## the reaction (Cp)* → cyclo[CCHCHCHCH]* + H* on Ir(111) precovered with 3.9 N per nm², 1.03 nm² cell
harmonic transition-state theory on optB88-vdW//rev-vdW-DF2 results
remark: the same calculation in rev-vdW-DF2 missed its lab check on clean surfaces' barriers
log10 of the forward rate constant in s⁻¹ (200 °C): 2.7
log10 of the forward rate constant in s⁻¹ (300 °C): 4.7
log10 of the forward rate constant in s⁻¹ (400 °C): 6.1
log10 of the backward rate constant in s⁻¹ (300 °C, per site at unit coverages): 8.2

## an α-In2Se3-type monolayer of Ga2SSe2 (Se-Ga-S-Ga-Se from the bottom), uniform polarization reversal at fixed lattice, starting with the fourfold metal below and sixfold above, s is the path length over all atoms
r2SCAN+rVV10 results
remark: not checked against measurements
energy relative to the start at s = 0.32 Å: 3.8 meV per 5-atom cell
energy relative to the start at s = 0.63 Å: 11.2 meV per 5-atom cell
energy relative to the start at s = 0.95 Å: 18.2 meV per 5-atom cell
energy relative to the start at s = 1.27 Å: 21.0 meV per 5-atom cell
energy relative to the start at s = 1.62 Å: 20.9 meV per 5-atom cell
energy relative to the start at s = 1.98 Å: 20.9 meV per 5-atom cell

## Ti/Mo(110) (single adatom, 1.5% biaxial compression)
r2SCAN+rVV10 results
remark: not checked against measurements
hopping diffusion barrier in the easiest direction: 0.364 eV

## capacitor at V = 0 (film: wurtzite Ga0.67Sc0.33N (0001), both electrodes: ZrN (111) with Zr termination), 8 cation planes thick, ordered alloy with zigzag chains of the rarer cation, rock-salt ZrN strained to fit the film, single domain
RPBE on r2SCAN+rVV10 geometries results
remark: the same calculation in HSE06 missed its lab check; an interface reacted; carriers spilled into the film in r2SCAN+rVV10, so barriers and fields reflect a pinned band edge, not the interface
electron barrier (interface that the polarization points away from): -0.02 eV
electron barrier (interface that the polarization points toward): 1.20 eV
hole barrier (interface that the polarization points away from): 3.18 eV
hole barrier (interface that the polarization points toward): 1.96 eV

## amorphous In-Zn oxide (In:Zn = 5:1), O atom (bonded to 3 In and 1 Zn; 2.81 Å from the defect) (the higher in coupling of 2 such) at an O vacancy with one H 4.1 Å away (charge +1; as H on metal; the missing O was bonded to 4 In; the metals nearest to the vacant site are In at 2.2 Å, In at 2.3 Å, In at 2.5 Å, In at 2.7 Å and Zn at 2.9 Å)
HSE06 on r2SCAN geometries results
remark: such values missed their lab check; a learned potential made the glass; the sign means little, as η is near 1
quadrupole coupling C_Q of ¹⁷O: -1.48 MHz

## C [Fd-3m], Fe on C's site, charge -1, spin 1/2, about C3v symmetry, nucleus: C with 4 C at 1.52 to 1.55 Å, 3.84 Å from the atom with the most spin, mean of 3 alike
r2SCAN on HSE06 geometries results
remark: in a test radical the isotropic part was over 25% off the all-electron value
isotropic ¹³C hyperfine coupling a: 27.3 MHz
axial ¹³C hyperfine coupling b (A∥ = a + 2b): 2.06 MHz

## diffusion of the interstitial B along the coincidence interface of Al-terminated θ-CuAl2(001) with O-terminated α-quartz SiO2(0001), matched at 3:5 surface cells, rotated by 15°, SiO2 strained by 3.5% and -0.4%
GGA-PBEsol results
remark: the same calculation in r2SCAN missed its lab check; an idealized interface; some host atoms leave their sites in the lowest form
segregation energy from the same defect in bulk CuAl2 (negative if bound): -0.74 eV

## alpha-Al2O3 [R-3c], C on Al's site next to C on O's site, charge 0, spin 1/2, about C1 symmetry, nucleus: O with 4 Al at 1.86 to 1.98 Å, 2.78 Å from the atom with the most spin
PBEsol on HSE06 geometries results
isotropic ¹⁷O hyperfine coupling a: -12.4 MHz
axial ¹⁷O hyperfine coupling b (A∥ = a + 2b): -6.60 MHz
quadrupole coupling eQVzz/h of ¹⁷O: 2.09 MHz
net spin on the atom (in its Voronoi cell): 0.041 electrons

## clean Ge(111) 2×2 surface with Ge adatoms, reaction GeH3CH3(g) → GeH2CH3* + H* (dissociative adsorption; GeH2CH3 goes to the Ge rest atom and H to the Ge adatom) at an adatom and the nearest rest atom (bare Ge and bare Ge), 1.66 nm² cell
r2SCAN+rVV10 results
Ge-Ge distance at the transition state (a bond that the reaction forms): 2.75 Å
H-Ge distance at the transition state (a bond that the reaction forms): 1.90 Å
Ge-H distance at the transition state (a bond that the reaction breaks): 1.79 Å
lower bound on the transition state's imaginary frequency: 169 cm-1

## cassiterite (SnO2), Zn_Sn center, net spin 2 μB at charge 0 and 1 μB at charge -1
HISS results
remark: the same atoms are lower as another defect; such barriers missed their lab check, and real ones can be far lower
classical capture barrier from the configuration-coordinate curves (electron capture at charge 0): 0.15 eV
Marcus capture barrier (electron capture at charge 0): 0.15 eV
Marcus capture barrier (hole capture at charge -1): 0.01 eV

## Si(110) surface capped with one H per outermost atom and then modified by adding HF at an areal density of 1.6 nm⁻², recoil ejection of H from the surface, kick along the outward normal to the H atom, which has 1 H-Si bond to the surface and lies 0.71 Å below the highest atom, 1.25 nm² cell at 0 K, one trajectory after a recoil of 4.434 eV
r2SCAN molecular dynamics results
greatest force pulling the H back: 2.77 eV/Å
rise of the H at the greatest force: 1.24 Å
angle of its flight from the normal (as the H comes clear): 38 degrees
kinetic energy of its lateral motion (as the H comes clear): 0.10 eV
kinetic energy of the slab (as the H comes clear): 0.10 eV
largest displacement in the slab (as the H comes clear): 0.23 Å

## bulk GaSb (F-43m) in which Se substitutes for 6.25% of the Sb (N_Se = 1.1×10²¹ cm⁻³), periodic array of neutral dopants, at the undoped r2SCAN+rVV10 lattice, no spin-orbit coupling
HSE06 on r2SCAN geometries results
remark: not checked against measurements
Fermi level above the conduction band edge (undoped host with as many electrons in rigid bands): 0.633 eV
density of states at the Fermi level (undoped host with as many electrons in rigid bands): 6.3e+21 per eV per cm³

## cubic ZrBaO3 [Pm-3m, cubic], cubic perovskite structure, in tension along [100], other stresses relaxed
r²SCAN results
remark: not checked against measurements; approximate; only a few wavevectors were tested
true stress at the first instability (by a soft phonon): 7.25 GPa
engineering tensile strain at the first instability: 3.0 %

## beta-Ga2O3, Ag_Ga center, charge -1, spin 1/2, on the Ga site with 6 O at a mean 2.00 Å, about C1 symmetry, nucleus: Ga with 4 O at 1.81 to 1.87 Å, 3.29 Å from the atom with the most spin
HSE results
remark: the isotropic part lacks core polarization
principal ⁶⁹Ga hyperfine value (smallest in size): -10.6 MHz
principal ⁶⁹Ga hyperfine value (middle in size): -13.4 MHz
principal ⁶⁹Ga hyperfine value (largest in size): -14.4 MHz

## Cu [Fm-3m], randomly placed Ge atoms on Cu sites, 5.8 per 100 lattice sites, atoms at rest, averaged over directions
r2SCAN + Kubo-Greenwood on PBEsol geometries results
residual resistivity: 14.9 μΩ cm
residual resistivity per defect concentration: 2.6 μΩ cm per % of sites

## Ga-doped antipolar orthorhombic Pbca ZrO2 with 12.5% Ga on the cation sites and 3.12% charge-compensating O vacancies on the O sites, clamped to the polar phase's (001) plane at +2% biaxial strain, in its own lowest orientation, one quasi-random Zr28Ga4O62 cell
r2SCAN+rVV10 results
remark: not checked against measurements
energy relative to the monoclinic film: 67.9 meV per formula unit

## (101) face of alpha-cristobalite SiO2 carrying 4.9 hydroxyls per square nanometre as single silanols, surface O atom (bonded to Si, and to Zr of the adsorbate; 0.3 Å below the adsorbate-free surface's top heavy atom) beside the adsorbed product of the step O-Zr(NEtMe)3* + NH3 → O-Zr(NH2)(NEtMe)2* + HNEtMe (earlier: Zr(NEtMe)4 binds at O-H and loses NEtMe as HNEtMe), coverage 0.61 per nm²
r2SCAN+rVV10 results
remark: the product may have lower forms
bond length O-Si: 1.59 Å
bond length O-Zr (to the adsorbate): 2.00 Å

## diffusion of the Co vacancy along the coincidence interface of Si-terminated CoSi2(111) with N-terminated wurtzite AlN(000-1), matched at 9:13 surface cells, rotated by 13.9°, AlN strained by 0.7% and 0.7%
RPBE results
remark: the same calculation in r2SCAN missed its lab check; an idealized interface
migration barrier (along [1-21]): 1.99 eV
migration barrier in the easiest direction minus the bulk's: -0.33 eV

## scission of Si3H8* into SiH3SiH2SiH2* and H* on Si-terminated MnP-type RhSi(011) (cell axes ordered b < a < c)
r2SCAN+rVV10//rev-vdW-DF2 results
remark: the same calculation in rev-vdW-DF2 missed its lab check; it probably has a faster way to split
activation barrier from the adsorbed reactant: 0.01 eV
energy of the transition state relative to the gas-phase reactant: -1.34 eV

## m-ZrO2, O_i center, net spin 1 μB at charge -1 and 0 μB at charge -2
r²SCAN results
remark: one charge is never the lowest (negative U); from an extrapolated curve; such barriers missed their lab check, and real ones can be far lower
Marcus capture barrier (electron capture at charge -1): 0.29 eV

## SiO2/4H-SiC structure with polar interfaces, C atom (bonded to 4 Si at 1.79 to 1.86 Å; 2.8 Å from the defect's centre; 1.6 Å into the 4H-SiC from the interface at the Si face (0001) of 4H-SiC) at interstitial H (charge 0; spin moment 1 μB; 1.2 Å into the amorphous SiO2 from the interface at the Si face (0001) of 4H-SiC) in a stack
HSE results
remark: one small model of the interface
intrinsic-atomic-orbital (IAO) charge of C (ground state): -1.09 e

## Ni2Si [Pnma], dissolved Ti, rich limits set by the pure elements or spontaneous vacancies, ignoring other compounds
r²SCAN results
remark: this method missed its lab check
equilibrium activation energy of diffusion by Ni vacancies, from its most stable site (Ni-rich): 3.90 eV
equilibrium activation energy of diffusion by Ni vacancies, from its most stable site (Si-rich): 1.79 eV

## amorphous In-Zn oxide (In:Zn = 1:5), In atom (with a share of the trapped electrons; neighbours O at 2.13, 2.22, 2.29 and 2.34 Å; nearest metal Zn at 2.55 Å; 1.93 Å from the defect) at an O vacancy with one H 4.0 Å away (charge -1; as H on metal; the missing O was bonded to 4 Zn; the metals nearest to the vacant site are In at 1.9 Å, Zn at 2.0 Å, Zn at 2.0 Å, Zn at 2.0 Å and In at 3.2 Å)
LAK ΔSCF on r2SCAN geometries results
remark: not checked against measurements; a learned potential made the glass; it may ionize in a larger cell; metals trap two of the electrons, and in HSE06 such forms are almost never as stable as charge +1; without the cell's charged background, about 0.2 eV higher per unit of positive charge
core-level In 3d binding-energy shift (relative to its element's mean in the defect-free film): -0.45 eV

## gas-phase reaction ZrF4(PH3)⁻ (weakly bound complex) → ZrF4⁻ + PH3
ωB97M-V//ωB97X-D3(BJ) results
remark: not checked against measurements
dissociation energy at 0 K: 0.15 eV

## gas-phase dissociative electron attachment e⁻ + YCl3(NCMe) → YCl2(NCMe) + Cl⁻, NCMe: acetonitrile
CCSD(T)//ωB97X-D3(BJ) results
remark: not checked against measurements
thermochemical threshold energy at 0 K: 1.74 eV

## gas-phase reaction NiCl2 + (CH3)2NNH2 → Ni(CH3N(CH3)NH)Cl + HCl
collision-limit rate theory on ωB97M-V//ωB97X-D3(BJ) results
remark: this method missed its lab check on rates; no saddle was found, and the real rate may be far lower; a ground state's spin is unsure; the pair may be trapped as a complex
log10 of an upper bound on the reaction probability per collision (100 °C, high-pressure limit): -5.8
log10 of an upper bound on the reaction probability per collision (200 °C, high-pressure limit): -4.6
log10 of an upper bound on the reaction probability per collision (300 °C, high-pressure limit): -3.8
log10 of an upper bound on the reaction probability per collision (400 °C, high-pressure limit): -3.2

## cleavage of iodine from surface-bound Al(CH2CHCH2)I, with Al(CH2CHCH2) and I both staying adsorbed, on NiAl(100) terminated by aluminum
rev-vdW-DF2 results
Al-I distance in the transition state (breaking bond): 4.43 Å
magnitude of the transition state's imaginary frequency (rigid slab): 10 cm-1
zero-point correction to the forward barrier: -0.01 eV

## Mn/ML-WS2 (single adatom) at 3% biaxial tension
rev-vdW-DF2 results
remark: the same calculation in r2SCAN+rVV10 missed its lab check on barriers; a closer site of lower spin may have been missed; functionals disagree on its spin
hopping diffusion barrier in the easiest direction: 0.222 eV

## amorphous 1:4:1 indium-gallium-zinc oxide, O atom (bonded to 1 In and 2 Ga; 3.28 Å from the defect) at an O vacancy holding one H (charge -1; as H on metal; the missing O was bonded to 3 Ga; nearest metals Ga at 1.6 Å, Ga at 1.7 Å, Ga at 2.1 Å, Ga at 3.4 Å and Ga at 3.5 Å)
LAK on r2SCAN geometries results
remark: such values missed their lab check; a learned potential made the glass; metals trap two of the electrons, and in HSE06 such forms are almost never as stable as charge +1
quadrupole coupling C_Q of ¹⁷O: 4.96 MHz

## gaseous GaMe(NH3), name: ammine(methyl)gallium
binary-encounter-Bethe (BEB) theory on G0W0 levels//ωB97X-D3(BJ) results
remark: this method missed its lab check
peak total electron-impact ionization cross section: 11.0 Å²

## wurtzite BeO [P63mc], vacancy of Be, net spin 2 μB at charge 0 and 1 μB at charge -1
HISS results
remark: such values missed their lab check
emission width at 0 K (hole capture at charge -1): 0.77 eV

## Ti2AlC [P63/mmc], Ir migration by the interstitial mechanism
r²SCAN results
magnetic moment of Ir (at the transition state): 0 μB
relaxation volume (at the transition state): 10.6 Å³
shortest Ir-Al distance (at the transition state): 2.32 Å
shortest Ir-Ti distance (at the transition state): 2.54 Å